Computed values

cubic K2PbNiN6O12 in Fm-3, (100) slab, outermost layer 2 O, subsurface a half layer of K and N, from the bulk band edges by r2SCAN+U -> ionization energy 5.69 eV
LiBeAs in P4/nmm, (100) surface, ending in half a plane of LiBeAs over LiBeAs, from the bulk band edges by DFT-r2SCAN -> ionization energy 4.40 eV
monoclinic ordered ZnSiAs0.5P1.5 in C2, (100) slab, outermost layer a half layer of AsP, subsurface ZnSi, from the bulk band edges by DFT-r2SCAN -> ionization energy 5.73 eV
monoclinic MnBi2Se4 in C2/m, (31-2) slab, outermost layer Se, subsurface Bi, from the bulk band edges by DFT-HSE06 -> ionization energy 5.13 eV